DFT results

Compound & Symmetry & Case & Method & Result \\
\hline
Sr$_2$TiSnO$_6$ & P4mm & - & PBE & conduction-band effective mass 3.28 m₀ \\
Pt$_3$Mg$_3$Ga$_2$ & Pmm2 & - & PBE & formation energy -0.50 eV atom⁻¹ \\
ZrNb7N8 & C2/m & - & LDA & mean density of states in a window of roughly ±0.4 eV centred on E$_F$ 0.376 states/eV per atom \\
ordered Si$_{1.5}$Sn$_{0.5}$C & I$\bar{4}$m2 & - & PBE & formation energy 0.20 eV atom⁻¹ \\
GaAl4As5 & Cm & -3% uniaxial strain along [001], other dimensions held & GFN1-xTB (tight binding) & E$_{strained}$ − E$_{unstrained}$ 7.475 meV atom⁻¹; σ (uniaxial, tension positive) -3.667 GPa \\
ordered Sn$_{0.375}$Ge$_{0.375}$Si$_{0.25}$ & P3m1 & -1% biaxial strain in the (11-20) plane & PBEsol & calculated band gap E$_g$ 0.00 eV \\
ThB$_{12}$ & Fm$\bar{3}$m & +1.2% biaxial strain in the (111) plane & LDA & mean density of states in a window of roughly ±0.4 eV centred on E$_F$ 0.132 states/eV per atom; E$_{strained}$ − E$_{unstrained}$ 4.566 meV atom⁻¹; average in-plane stress (σ$_{xx}$ + σ$_{yy}$)/2 (tensile > 0) 7.313 GPa \\
ordered Si$_{0.5}$Ge$_{0.5}$ & Pm & +1.6% uniaxial strain along [010] & GW (G0W0 from PBE) & calculated lowest direct bandgap 0.600 eV \\
Pb2ZnSe3 & P-3m1 & - & PBE & atomic volume 26.2 Å3/atom \\
CdO & Fm-3m & - & r²SCAN+D4 & energy relative to zinc blende -115.6 meV atom⁻¹ \\
LaCu$_2$ & P6/mmm & at 4.5 GPa & PBEsol & mean density of states in a window of roughly ±0.2 eV centred on E$_F$ 0.593 states/eV per atom; Fermi-surface average of v$_F$ 5.414 10⁵ m/s; polarization-averaged intraband plasma energy 5.399 eV; intraband plasma frequency ω$_p$ (E ∥ ab) 5.784 eV; Drude plasma frequency for light polarized along c 4.532 eV; ρ$_{0λ}$ averaged over transport directions 10.60 10⁻¹⁶ Ω m² \\
PbZnSSe & P3m1 & at 2 GPa & PBE & unit-cell edge length a 4.052 angstrom; length of lattice vector c 23.29 angstrom; mass density 5.770 g cm⁻³; mean nearest-neighbor separation 2.533 angstrom; Zn-site bond length averaged over the 4 nearest neighbours 2.450 angstrom \\
Cd2SSe & R3m & - & PBEsol & reciprocal of the direction-averaged inverse hole effective mass 0.189 m₀ \\
MgZnAl4O8 & F-43m & +1.2% biaxial strain in the (001) plane & PBE & E$_{strained}$ − E$_{unstrained}$ 2.063 meV atom⁻¹; average in-plane stress (σ$_{xx}$ + σ$_{yy}$)/2 (tensile > 0) 2.936 GPa \\
rhombohedral Sb & - & at 3 GPa & PBEsol & (V − V$_0$)/V$_0$ -5.583 % \\
CoC & Pnma & on the lattice of CoB & r2SCAN & mean nearest-neighbor separation 1.809 angstrom; C-site bond length averaged over the 9 nearest neighbours 2.060 angstrom \\